{"compound": "bare Si(001)-2×1", "system": "band of the symmetric Si-Cl stretch of Cl bonded to Si (mixed with the motion of the slab's own bonds; Si-Si stretch of Si bonded to two Cl and two Si; one mode per cell) at the reacting site after the step SiCl2(g) → SiCl2* (at the two atoms of one dimer (bare Si and bare Si)), cell area 2.4 nm²", "method": "DFT-PBEsol", "remark": "not checked against measurements; the product may have lower forms; less sure, as it couples to atoms that were held", "absolute IR intensity A per cell (E-field perpendicular to the surface) [km/mol]": 12}
{"compound": "amorphous SiO2 with 4.1 OH/nm²", "system": "band of the antisymmetric Si-O stretch of O bonded to two Si (one mode per cell) at the reacting site after the step O-H* + SiH2I2 → O-SiH2I* + HI, cell area 1.5 nm²", "method": "rev-vdW-DF2", "remark": "not checked against measurements; one small patch, and a learned potential made the glass; the product may have lower forms", "absolute IR intensity A per cell (E-field perpendicular to the surface) [km/mol]": 130}
{"compound": "(0001) surface of β-Si3N4 bearing 6.0 NH2 and 6.0 NH per square nanometer", "system": "band of the rock of CH3 bonded to Si (mixed with the bend of NH bonded to two Si; the 3rd highest in wavenumber of 3 such; 2 modes per cell) at the reacting site after the step N-H* + SiMe3Cl → N-SiMe3* + HCl, cell area 1.5 nm²", "method": "DFT-PBEsol", "remark": "not checked against measurements; the product may have lower forms; less sure, as it couples to atoms that were held", "absolute IR intensity A per cell (E-field perpendicular to the surface) [km/mol]": 1.1}
{"compound": "(-111) facet of monoclinic HfO2 hydroxylated to 2.3 terminal and 2.3 bridging OH sites per nm²", "system": "band of the antisymmetric Hf-O stretch of O bonded to C and two Hf (mixed with the skeletal bend at Hf bonded to seven O; one mode per cell) at the reacting site after the step O-H* + Hf(OMe)4 → O-Hf(OMe)3* + MeOH, cell area 1.3 nm²", "method": "DFT-PBEsol", "remark": "not checked against measurements; the product may have lower forms; less sure, as it couples to atoms that were held", "absolute IR intensity A per cell (E-field perpendicular to the surface) [km/mol]": 11}
{"compound": "H-terminated Ge(110) (apart from the reaction site)", "system": "band of the Ge-H stretch of GeH bonded to three Ge (one mode per cell) at the reacting site before the step AsH3(g) → AsH2* + H* (at two bonded surface atoms (bare Ge and bare Ge)), cell area 1.4 nm²", "method": "r²SCAN+rVV10", "remark": "not checked against measurements; this method's intensities are noisy on Si and Ge, and weak ones by twofold or more", "absolute IR intensity A per cell (E-field perpendicular to the surface) [km/mol]": 12}
{"compound": "amorphous Al2O3 with 7.2 OH/nm²", "system": "band of the symmetric Si-C stretch of CH3 bonded to Si (mixed with the motion of the slab's own bonds; rock of CH3 bonded to Si; one mode per cell) at the reacting site after the step O-H* + SiMe3(NMe2) → O-SiMe3* + HNMe2, cell area 1.1 nm²", "method": "rev-vdW-DF2", "remark": "not checked against measurements; one small patch, and a learned potential made the glass; the product may have lower forms", "absolute IR intensity A per cell (E-field perpendicular to the surface) [km/mol]": 4.9}